Computed values

PBEsol ΔSCF on r2SCAN+rVV10 geometries predicts that a C atom (bonded to 2 C and 2 Co) of gaseous dicobalt hexacarbonyl tert-butylacetylene (CCTBA) (free molecule) has a C 1s binding energy (referenced to the vacuum level, calibrated to one measured line) of 290.56 eV and a shift in C 1s core ionisation energy relative to carbon attached to 4 H in CH4 gas of -0.28 eV.
r2SCAN with HSE06 band edges gives Re on C's site in 4H-SiC [P63mc] (on the 2a site with 4 Si neighbours at a mean 1.89 Å, in the growth that favours it most, with chemical potentials relative to the elements of -0.12 eV for Re and 0 eV for C) (remark: not converged with the cell's size; an unsure finite-size correction; not checked against measurements) an energy of formation for net charge +3 with the electron chemical potential at the VBM of 4.93 eV.
DFT-HSE06 gives a silicon-on-indium substitution (Si_In) in ZnInGaO4 (indium gallium zinc oxide) [R3m] (remark: a further charge may be stable; this method missed its lab check) a highest stable charge state of 1 e and a minimum stable charge state of 0.00 e.
rev-vdW-DF2 predicts that an ordered monolayer of the thiol C12H10S (R-SH → RS* + ½ H2, R = biphenyl-4-yl) on unmodified TiN (100) surface (remark: this kind of calculation missed its lab check) has a grafting density giving the lowest per-molecule energy (of 3.2, 3.74 and 4.48) of 3.20 molecules/nm².
r2SCAN+rVV10 gives the reaction Al(CH3)3(g) → Al(CH3)2* + CH3* (dissociative adsorption) at the two atoms of one dimer (bare Si and bare Si) on Si(001) 2x1 (rest of the surface covered with Cl) (2.36 nm² supercell) (remark: its k-points omit Γ, so the gap may be too wide) an E_HOMO − E_vac of the slab before the reaction step of -6.06 eV and an E_LUMO of the slab vs. vacuum (before the step) of -4.90 eV.
ωB97M-V/SMD//B3LYP-D4 predicts that the breaking of the Si-N bond by H2PO4⁻(aq) in SiN_x modeled as the cluster Si(OH)3-NHSiH3 (3 additional explicit water molecules, 1 M etchant, associative mechanism) (remark: this method missed its lab check; ωB97M-V's Si-N barriers are far below those from measured etch rates) has a Gibbs free energy barrier at 25 °C (largest rise from the reactants or any preceding minimum) of 60.9 kJ/mol, a log10 of the Eyring rate constant per bond (s⁻¹) at 25 °C and 1 M etchant of 2.1 and a common logarithm of the per-bond second-order rate constant k2 in L mol⁻¹ s⁻¹ (Eyring theory, 25 °C, infinite dilution) of 2.1.
r2SCAN+rVV10 gives the reaction Si-N + HF → Si-F + H-N of one molecule with one Si-N bond in Si-rich a-SiN:H with 13 at.% H (Si52N56H16 model) (single typical site: bond length 1.75 Å, Si under attack with 4 N neighbors, departing N with 3 Si neighbors and angles to the bond of 118° and 127°) (remark: not checked against measurements; the glass is a bond-switching model) an energy of the molecular precursor state relative to the gas-phase molecule plus the empty glass of -0.62 eV.
ωB97M-V//ωB97X-D3(BJ) gives gaseous GaMeF2 (name: difluoro(methyl)gallium) a vertical ionisation energy (VIE) of 12.22 eV.